Simulation summary

NiZn$_{2}$Si (I4/mmm) by GGA-PBEsol → Θ$_{D}$ (elastic) 335.0 K
PtPd$_{3}$ (Pm-3m), on the lattice of PtNi3 by r²SCAN → density of states within about 0.2 eV of the Fermi energy 1.335 states/eV per atom, Fermi velocity averaged over the Fermi surface 3.808 10⁵ m/s
ordered Rb$_{0.25}$K$_{0.25}$Na$_{0.5}$Mg$_{0.25}$Zn$_{0.75}$P (Cm) by GGA-PBEsol → S-wave velocity of the polycrystalline material 2.405 km s⁻¹, Θ$_{D}$ (elastic) 283.1 K
ordered Mg$_{0.2}$Zn$_{0.8}$Se$_{0.8}$Te$_{0.2}$ (Imm2) by DSH+SOC → calculated band gap 2.5 eV
MgTaAu$_{2}$ (P4/mmm) by LAK → ΔE$_{f}$ -0.2 eV atom⁻¹
Sc$_{3}$Sb$_{2}$Te (P-3m1) by HSE12 → V/N 25 Å3/atom
LiTlO$_{2}$ (P3m1) by B1WC → calculated band gap 2.1 eV
ZnGeO3 (Amm2) by r²SCAN → calculated E$_{g}$ (direct) 2.030 eV